Computed values

Formula & Space group & Method & Atomic volume [Å³/atom] \\
\hline
Bi2K3Na2Rb & P3m1 & r2SCAN+rVV10 & 39.7 \\
YZnGa3 & I4mm & r2SCAN & 18.5 \\
LaPdSi3 & P2/m & r2SCAN & 19.4 \\
Ga2IrY & Cmcm & r2SCAN & 18.3 \\